{"formula": "Hf at the Σ13 (510)[001] symmetric tilt grain boundary in bcc Mo", "case": "substituting for Mo 3.0 Å from the boundary plane, one solute atom per 0.76 nm²", "xc": "DFT-r2SCAN", "remark": "this method missed its lab check", "segregation energy relative to a substitutional site in bulk Mo (negative = favorable segregation) [eV]": 0.28}